Compound & Symmetry & Functional & Remark & net spin moment [μB/atom] \\
\hline
BaBiSbSe$_2$ & P3m1, trigonal & r2SCAN & - & 0.0 \\
YRhGaSb$_3$ & I4/mmm, tetragonal & r2SCAN+rVV10 & the magnetic order is undecided & 0.1 \\
Nb$_7$Sb$_8$Te$_6$ & Im$\bar{3}$m, cubic & r2SCAN & the magnetic order is undecided & 0.0 \\
YInHfTe$_5$ & I4mm, tetragonal & r2SCAN+rVV10 & - & 0.0 \\
CrFe$_3$As$_3$ & C2/m, monoclinic & r2SCAN+rVV10 & - & 1.6 \\
ZnAuF$_3$ & P2$_1$/m, monoclinic & r2SCAN & - & 0.0 \\
Ti$_2$TcO$_6$ & P$\bar{3}$1m, trigonal & r2SCAN & - & 0.0 \\
NaWSi$_2$ & Cmcm, orthorhombic & r2SCAN & - & 0.0 \\
Be3AlCrVO8 & P21/m & r2SCAN+U & - & 0.0 \\
Co3Ag3Sb4 & Pm & r2SCAN+rVV10 & - & 0.0 \\
TlCoO$_2$ & Cmc2$_1$, orthorhombic & r2SCAN & - & 0.0 \\
Li$_5$MgAl$_3$TiF$_{20}$ & Cmm2, orthorhombic & r2SCAN & - & 0.0 \\